First-principles data

Within transition-state theory on rev-vdW-DF2//r2SCAN+rVV10, the reaction [C4H10O2Si]H* + RuO4 → [C4H10O2Si]ORuO2(OH)* at a full inhibitor layer of butyltrihydroxysilane (bound by Si(nBu)(OH)3 + H* → SiC4H11O2* + H2O; 2.8 per nm²), less one molecule per cell, on a-SiO₂ with a surface OH coverage of 4.1 per nm² (1.45 nm² periodic slab, gas held at 10 Pa) (remark: not checked against measurements; an unconfirmed saddle; one patch of a glass that a learned potential made; the slab has a lower form; with estimated vibrations) is found to have an Arrhenius activation energy E_a with the adsorbed state as initial state, T = 250 °C of 0.99 eV, a log10 of the rate constant from the adsorbed state in s⁻¹ at 250 °C of 2.0, a log10 of the backward rate constant (s⁻¹) at 250 °C of -3.4 and a log10 of the reactive sticking coefficient at 250 °C of -9.4. Within transition-state theory on optB88-vdW//r2SCAN+rVV10, the reaction Ru(EtCp)(dmpd) → Ru(dmpd)* + EtCp* (Ru(EtCp)(dmpd) = (2,4-dimethylpentadienyl)(ethylcyclopentadienyl)ruthenium) at a full inhibitor layer of trimethoxy(propyl)silane (bound by Si(nPr)(OMe)3 → SiC5H13O2* + CH3O*; 1.7 per nm²) on TiN (100), bare (1.78 nm² periodic slab, gas held at 10 Pa) (remark: not checked against measurements; from a constrained structure, not a true saddle; its electronic state is in doubt; with estimated vibrations) is found to have an Arrhenius activation energy E_a with the adsorbed state as initial state, T = 250 °C of 3.17 eV, a log10 of the rate constant from the adsorbed state in s⁻¹ at 250 °C of -16.6 and a log10(r_fwd / s⁻¹) per site at 250 °C, reverse reaction neglected of -24.7.